Computed values

## solid C10H20ClN2Sb (SMILES CC(C)(C)[N]1C=C[N](C(C)(C)C)[Sb]1[Cl]), molecular crystal of Pbca symmetry, primitive cell containing 8 formula units
rev-vdW-DF2 results
remark: the crystal's bond lengths may be wrong, to judge by measurements
mean Sb-Cl bond length: 2.758 Å
mean Sb-N bond length: 2.042 Å
shortest intermolecular Sb-Cl contact: 3.75 Å
shortest intermolecular Sb-H contact: 3.32 Å
shortest intermolecular Cl-H contact: 2.76 Å